| crystal | symmetry | case | method | remark | result |
|---|---|---|---|---|---|
| cubic BAs | - | Beᵢ center, in the lowest form on its migration path | DFT-PBEsol | not checked against measurements | isotropic elastic dipole in charge state +2 with the Fermi level at the VBM (positive for lattice expansion) 6.2 eV |
| GaAs | - | Caᵢ center, in the lowest form on its migration path | DFT-HSE06 | the same calculation in r2SCAN missed its lab check | isotropic elastic dipole in charge state +2 with the Fermi level at the VBM (positive for lattice expansion) 12.7 eV |
| InP | - | Sb(In) center, in its lowest form at each charge | DFT-HSE06 | - | isotropic elastic dipole in charge state +2 with the Fermi level at the VBM (positive for lattice expansion) 2.5 eV |
| cubic BN | F4̄3m | Mg(B) center, in its lowest form at each charge | HSEsol | not checked against measurements | isotropic elastic dipole in charge state -1 with the Fermi level at the VBM (positive for lattice expansion) 25.6 eV |
| GaP | - | Tiᵢ center, in the lowest form on its migration path | DFT-PBEsol | not checked against measurements | isotropic elastic dipole in charge state +1 with the Fermi level at the VBM (positive for lattice expansion) 5.6 eV |
| ferrite (Fe) | - | Cr(Fe) center | DFT-PBEsol | the same calculation in RPBE missed its lab check | isotropic elastic dipole (positive for lattice expansion) 2.0 eV |
| cubic CaF₂ | Fm3̄m | (Y(Ca)–O(F)) defect complex, in its lowest form at each charge | DFT-HSE06 | not checked against measurements | isotropic elastic dipole in charge state 0 (positive for lattice expansion) 0.0 eV |
| Ta | Im-3m | Y on Ta's site | DFT-r2SCAN | the same calculation in PBEsol missed its lab check | isotropic elastic dipole (positive for lattice expansion) 10.6 eV |